{"compound": "Ga1 Li5 Mn2", "space_group": "Pbam", "method": "DFT-PBEsol", "volume [Å³/atom]": 15}
{"compound": "Hf1 N2 Ti1", "space_group": "Pmmn", "method": "DFT (r2SCAN)", "volume [Å³/atom]": 11}
{"compound": "Mg4PbP2As2", "space_group": "P4/mmm", "method": "PET-OMat-S (machine-learned potential)", "volume [Å³/atom]": 25}
{"compound": "S1 Zr2", "space_group": "P6_3/mmc", "system": "under an applied pressure of 7.5 GPa", "method": "GFN1-xTB (tight binding)", "volume [Å³/atom]": 22}
{"compound": "Al2 In1 N4 Sc1", "space_group": "Cmmm", "method": "DFT (r2SCAN)", "volume [Å³/atom]": 10}
{"compound": "Al1 Li1 O6 Sn2", "space_group": "Pmm2", "method": "SevenNet-l3i5 (machine-learned potential)", "volume [Å³/atom]": 13}
{"compound": "Hf3Ru4Zn", "space_group": "R-3m", "system": "+2% biaxial strain in the (0001) plane", "method": "DFT (r2SCAN)", "volume [Å³/atom]": 16}
{"compound": "Cu6 Mn1 Ni5", "space_group": "Immm", "method": "DFT-PBEsol", "volume [Å³/atom]": 11}
{"compound": "C10H18Br2N4Te2Sn", "space_group": "P-1", "method": "rVV10", "volume [Å³/atom]": 12}
{"compound": "Ca2 Ge2 P2 Pd1 Rh3", "space_group": "C2", "method": "PET-OMat-S (machine-learned potential)", "volume [Å³/atom]": 17}
{"compound": "Ag1 Al2 La1 Pt2", "space_group": "P-3m1", "method": "PET-MAD-S 1.6 (machine-learned potential)", "volume [Å³/atom]": 19}
{"compound": "Fe6 Ge6 Ni1", "space_group": "Immm", "method": "MACE-MPA-0 (machine-learned potential)", "volume [Å³/atom]": 13}
{"compound": "KRb3Li4Te4", "space_group": "Amm2", "method": "PET-OMat-S+D3(BJ) (machine-learned potential)", "volume [Å³/atom]": 30}
{"compound": "C1 Te2", "space_group": "P4_2/mnm", "system": "under an applied pressure of 1 GPa", "method": "r²SCAN+D3(BJ)-ATM", "volume [Å³/atom]": 33}
{"compound": "C4 Cu1 P3", "space_group": "Ima2", "method": "r²SCAN+D3(BJ)", "volume [Å³/atom]": 18}
{"compound": "Mn1 P2 Sr1 V1", "space_group": "I-4m2", "method": "PET-OMat-S (machine-learned potential)", "volume [Å³/atom]": 18}